Simulation summary

* zincochromite (zinc chromite), +1.2% biaxial strain in the (001) plane: LDA+U (remark: not the ground state) magnetization M 0.86 Bohr magnetons per atom
* Pb2Ni2OF6 in Fd-3m: PBE+U atomic volume 14.7 Å³/atom
* Ta4Co7Ge6 in Im-3m: LDA magnetization M 0.19 Bohr magnetons per atom
* TaGe in F-43m: GGA-PBE atomic volume 25.1 Å³/atom
* B3N2As in C2/m: GFN1-xTB (tight binding) atomic volume 9.5 Å³/atom
* tungsten(IV) telluride, 2D slab: GGA-PBE VBM depth below vacuum 4.06 eV
* ScGe2NbO8 in I-4, +2% uniaxial strain along [001]: HSE03 theoretical electronic band gap 4.20 eV
* stannous sulfide in Pnma, -0.8% biaxial strain in the (010) plane: SevenNet-0 (machine-learned potential) E_strain 0.356 meV/atom, ⟨σ∥⟩ (tension positive) -0.259 GPa